First-principles data

[r2SCAN] rhombohedral Mg3N2 [R-3c, rhombohedral]: conduction-band effective mass parallel to the ab plane = 0.25 m0, effective electron mass in the c direction = 0.17 m0
[r2SCAN] AgCrSnS3 [Cmcm]: electron effective mass along a = 0.64 m0, m_e*[010] = 1.3 m0, effective electron mass in the c direction = 3.2 m0
[r2SCAN+rVV10] C6H12N2O2S [P-1]: electron effective mass at 16° from [11−1] = 1.4 m0, effective mass m_n* for electrons 19° away from the c axis = 1.7 m0, electron effective mass m* along a direction tilted 19° from the reciprocal axis a* = 3.4 m0
[r2SCAN] monoclinic CsLiCdO2 [C2/m, monoclinic]: m_e*[010] = 0.31 m0, electron effective mass m* along a direction tilted 13° from the reciprocal axis a* = 0.34 m0, effective mass m_n* for electrons 13° away from the c axis = 0.52 m0
[r2SCAN] tetragonal NaTlCaF6 [P4_2nm, tetragonal]: conduction-band effective mass parallel to the ab plane = 0.88 m0, effective electron mass in the c direction = 0.89 m0
[r2SCAN] triclinic Ba3Sb2O6 [P-1, triclinic]: effective electron mass at 7° to the a direction = 1.4 m0, effective mass of electrons (18° from the normal to the a–c plane) = 3.6 m0, effective mass of electrons along the ab-plane normal = 10 m0
[r2SCAN+rVV10] C9H21ClF3N3Si [R3c]: conduction-band effective mass parallel to the ab plane = 1.9 m0, effective electron mass in the c direction = 2.8 m0
[r2SCAN] rhombohedral YMg2Cr3S8 [R-3m, rhombohedral]: conduction-band effective mass parallel to the ab plane = 0.84 m0, effective electron mass in the c direction = 17 m0
[r2SCAN+rVV10] NaLa2PaSe6 [R3]: conduction-band effective mass parallel to the ab plane = 45 m0
[r2SCAN] BaSr2H6 [Immm]: effective electron mass in the c direction = 0.50 m0, electron effective mass along a = 0.51 m0, m_e*[010] = 0.62 m0
[r2SCAN+U] triclinic CaV4O4(PO4)4 [P-1, triclinic]: electron effective mass at 10° from [110] = 1.6 m0, electron effective mass at 10° from [1−10] = 3.1 m0, electron m* at 5° relative to the a–b plane normal = 31 m0
[r2SCAN+rVV10] monoclinic Rb2PbS2 [P2_1/c, monoclinic]: effective mass m_n* for electrons 6° away from the c axis = 0.55 m0, m_e*[010] = 0.93 m0, electron effective mass m* along a direction tilted 6° from the reciprocal axis a* = 1.7 m0
[r2SCAN] ScNbCo2Bi2 [Pmn21]: effective electron mass in the c direction = 1.2 m0, electron effective mass along a = 1.7 m0, m_e*[010] = 2.1 m0
[r2SCAN+U] monoclinic MgInVO4 [C2/m, monoclinic]: electron effective mass along a = 4.4 m0, m_e*[010] = 4.7 m0
[r2SCAN+U] CsMnGa2(PO4)3·2H2O [C2/c]: effective electron mass at 7° to the a direction = 0.52 m0, electron effective mass perpendicular to that direction = 0.45 m0
[r2SCAN+rVV10] triclinic MnC10O2N8H8 [P-1, triclinic]: electron effective mass at 3° from [01−1] = 1.1 m0, electron effective mass m* along a direction tilted 6° from the reciprocal axis a* = 4.9 m0, electron effective mass at 9° from [011] = 36 m0
[r2SCAN+rVV10] BaGa2SnS6 [C2/c]: effective electron mass at 13° to the a direction = 0.23 m0, electron m* at 13° relative to the a–b plane normal = 0.38 m0, m_e*[010] = 0.41 m0
[r2SCAN] trigonal LiIrTl2H6 [P-3m1, trigonal]: conduction-band effective mass parallel to the ab plane = 0.50 m0, effective electron mass in the c direction = 1.9 m0
[r2SCAN+rVV10] monoclinic K2Sr3Br8 [C2/m, monoclinic]: m_e*[010] = 0.38 m0, effective mass m_n* for electrons 6° away from the c axis = 0.40 m0, electron effective mass m* along a direction tilted 6° from the reciprocal axis a* = 0.44 m0
[r2SCAN] tetragonal MnC4N6 [P4_2/mnm, tetragonal]: conduction-band effective mass parallel to the ab plane = 11 m0, effective electron mass in the c direction = 1.5 m0
[r2SCAN+rVV10] monoclinic CaTe2F10 [C2/c, monoclinic]: electron effective mass m* along a direction tilted 17° from the reciprocal axis a* = 1.1 m0, m_e*[010] = 1.5 m0, effective mass m_n* for electrons 17° away from the c axis = 3.4 m0
[r2SCAN] Y(CN2)F [Cmcm]: m_e*[010] = 0.44 m0, electron effective mass along a = 0.73 m0, effective electron mass in the c direction = 0.76 m0
[r2SCAN+rVV10] rhombohedral CsNa2PuI6 [R3, rhombohedral]: conduction-band effective mass parallel to the ab plane = 44 m0
[r2SCAN+rVV10] triclinic (NH4)2Si(NH3)S3·2NH3 [P-1, triclinic]: electron effective mass at 21° from [110] = 0.36 m0, electron effective mass at 22° from [1−11] = 0.41 m0, electron effective mass at 6° from [1−1−1] = 0.49 m0
[r2SCAN+rVV10] tetragonal Rb2(N3)I [P4/mbm, tetragonal]: conduction-band effective mass parallel to the ab plane = 0.55 m0, effective electron mass in the c direction = 2.8 m0
[r2SCAN+rVV10] triclinic C20H16Cd2N10O16 [P-1, triclinic]: electron effective mass at 22° from [1−1−1] = 12 m0, electron effective mass at 33° from [111] = 39 m0
[r2SCAN+U] monoclinic BaAgFeF7 [Cc, monoclinic]: electron effective mass m* along a direction tilted 2° from the reciprocal axis a* = 26 m0, m_e*[010] = 34 m0
[r2SCAN+U] monoclinic K3MoF7 [Cm, monoclinic]: electron effective mass m* along a direction tilted 9° from the reciprocal axis a* = 46 m0
[r2SCAN+rVV10] monoclinic PrSmBr5 [P2_1/m, monoclinic]: m_e*[010] = 0.82 m0, electron effective mass at 14° from [101] = 3.5 m0, electron effective mass at 15° from [10−1] = 13 m0
[r2SCAN+rVV10] monoclinic CmSeBr [P2_1/c, monoclinic]: effective mass m_n* for electrons 3° away from the c axis = 11 m0, electron effective mass m* along a direction tilted 3° from the reciprocal axis a* = 14 m0, m_e*[010] = 21 m0
[r2SCAN+U] rhombohedral Rb3Cr(OH)6 [R-3c, rhombohedral]: conduction-band effective mass parallel to the ab plane = 0.58 m0, effective electron mass in the c direction = 0.49 m0
[r2SCAN+rVV10] orthorhombic (NO2)IrF6 [Cmmm, orthorhombic]: m_e*[010] = 14 m0